DFT results

Q: What does rSCAN give for NbRh (P4/mmm)?
A: The density of states within about 0.2 eV of the Fermi level is 0.799 states/eV per atom and the mean Fermi velocity is 6.250 10⁵ m/s.

In the lab, unstrained LaVO3 (phase not stated) shows an ordered moment of 1.31 μB (for V, 4.2 K).
Q: What does PBEsol give for LaVO3 (R-3c) (+4.5% shear strain between [11-20] and [1-100])?
A: The density of states within about 0.2 eV of the Fermi level is 0.561 states/eV per atom, the spin polarisation near the Fermi level is 93.37 % and the largest spin moment on one atom is 1.712 μB.

Q: What does PBEsol give for GaSb (gallium antimonide) (I-4m2) (-0.75% uniaxial strain along [110])?
A: The density of states within about 0.2 eV of the Fermi level is 0.390 states/eV per atom, the mean Fermi velocity is 12.08 10⁵ m/s, the energy relative to the unstrained cell is 0.565 meV/atom and the uniaxial stress, positive in tension is -0.913 GPa.

Task: estimate the RPBE result for Hf2Zr3C5 (R-3m) (+1% biaxial strain in the (10-10) plane).
Answer: density of states within about 0.2 eV of the Fermi level 0.148 states/eV per atom

Q: What does PBE+D3(BJ) give for VPtS2Se2 (C2/m) (+3% uniaxial strain along [001])?
A: The density of states within about 0.2 eV of the Fermi level is 0.392 states/eV per atom, the spin polarisation near the Fermi level is 59.43 %, the largest spin moment on one atom is 1.134 μB, the energy relative to the unstrained cell is 4.898 meV/atom and the uniaxial stress, positive in tension is 2.815 GPa.

Q: What does LDA give for TaWS4 (P-6m2) (+0.5% biaxial strain in the (0001) plane)?
A: The density of states within about 0.2 eV of the Fermi level is 0.392 states/eV per atom.

Task: estimate the PBEsol result for Ta2Mo3Co3 (Amm2).
Answer: density of states within about 0.2 eV of the Fermi level 1.281 states/eV per atom

Q: What does GFN1-xTB (tight binding) give for NbSi3C2Ge2 (Amm2) (remark: doubtful: it relaxed to a cell whose proportions differ from the given one's by over 8%)?
A: The density of states within about 0.2 eV of the Fermi level is 1.017 states/eV per atom, the shear modulus (Hill average) is 33.50 GPa, the Young's modulus (Hill average) is 91.08 GPa, the Poisson's ratio (Hill average) is 0.359, the longitudinal speed of sound in a polycrystal is 5.882 km/s and the transverse speed of sound in a polycrystal is 2.756 km/s.

Task: estimate the LDA result for Mg2Ag3Zn (R-3m).
Answer: density of states within about 0.2 eV of the Fermi level 0.361 states/eV per atom

Q: What does PBE+D3(BJ) give for Zr3STe5 (P3m1) (-3% biaxial strain in the (0001) plane)?
A: The density of states within about 0.2 eV of the Fermi level is 0.378 states/eV per atom, the energy relative to the unstrained cell is 14.48 meV/atom and the mean in-plane stress, positive in tension is -3.040 GPa.

Q: What does rev-vdW-DF2 give for In2Al2N3Sb (P3m1) (-1% biaxial strain in the (0001) plane)?
A: The density of states within about 0.2 eV of the Fermi level is 0.143 states/eV per atom, the energy relative to the unstrained cell is 2.895 meV/atom and the mean in-plane stress, positive in tension is -2.720 GPa.

Task: estimate the PBEsol+SOC result for a 2D sheet of TiSnS3Se (+1% biaxial strain in its plane).
Answer: density of states within about 0.2 eV of the Fermi level 0.192 states/eV per atom

Q: What does optB88-vdW give for NbMoSe2Te2 (P-6m2) (+2% biaxial strain in the (0001) plane)?
A: The density of states within about 0.2 eV of the Fermi level is 0.657 states/eV per atom, the energy relative to the unstrained cell is 9.215 meV/atom and the mean in-plane stress, positive in tension is 2.853 GPa.

Task: estimate the PBE result for MnRh2Ge (Fm-3m) (on the lattice of MnCo2Ge).
Answer: density of states within about 0.2 eV of the Fermi level 0.516 states/eV per atom, mean Fermi velocity 3.695 10⁵ m/s, spin polarisation near the Fermi level -13.62 % and largest spin moment on one atom 3.472 μB

Task: estimate the PBE result for ordered W0.625Mo0.375 (P2) (at 8 GPa).
Answer: density of states within about 0.2 eV of the Fermi level 0.502 states/eV per atom

Q: What does PBEsol give for ordered Hf0.5Ti0.5Si (P2_1/m) (-0.8% uniaxial strain along [001])?
A: The density of states within about 0.2 eV of the Fermi level is 0.268 states/eV per atom, the energy relative to the unstrained cell is 0.556 meV/atom and the uniaxial stress, positive in tension is -1.436 GPa.

Q: What does PBEsol give for GaAlNAs (P3m1) (-1.6% biaxial strain in the (0001) plane)?
A: The density of states within about 0.2 eV of the Fermi level is 0.148 states/eV per atom, the energy relative to the unstrained cell is 5.435 meV/atom and the mean in-plane stress, positive in tension is -3.459 GPa.

Q: What does PBEsol give for HfNiSi2 (Pmn2_1) (+0.5% biaxial strain in the (001) plane)?
A: The density of states within about 0.2 eV of the Fermi level is 0.295 states/eV per atom, the energy relative to the unstrained cell is 0.665 meV/atom and the mean in-plane stress, positive in tension is 1.553 GPa.

Q: What does r²SCAN give for Na4RuPtSb4 (C2/m)?
A: The density of states within about 0.2 eV of the Fermi level is 0.350 states/eV per atom.

Task: estimate the r²SCAN result for ZrMoC2 (P4/mmm) (on the lattice of TaMoC2).
Answer: density of states within about 0.2 eV of the Fermi level 0.376 states/eV per atom, mean Fermi velocity 6.938 10⁵ m/s, shear modulus (Hill average) 221.6 GPa, Young's modulus (Hill average) 554.2 GPa, elastic constant C11 652.5 GPa and elastic constant C12 320.4 GPa

Task: estimate the BLYP result for PtGe3Se3Te (P4/mmm) (-2% uniaxial strain along [110]) (remark: doubtful).
Answer: density of states within about 0.2 eV of the Fermi level 0.224 states/eV per atom

Task: estimate the PBE+D3(BJ) result for ZnSiN2 (zinc silicon nitride) (P-6m2).
Answer: density of states within about 0.2 eV of the Fermi level 0.274 states/eV per atom and mean Fermi velocity 5.139 10⁵ m/s

Q: What does revTPSS give for MgSnPAs (R3m) (remark: doubtful)?
A: The density of states within about 0.2 eV of the Fermi level is 0.093 states/eV per atom.

Q: What does PBE give for MoGeSi (I4mm) (+1.5% uniaxial strain along [001])?
A: The density of states within about 0.2 eV of the Fermi level is 0.151 states/eV per atom, the mean Fermi velocity is 4.386 10⁵ m/s, the energy relative to the unstrained cell is 3.409 meV/atom and the uniaxial stress, positive in tension is 4.640 GPa.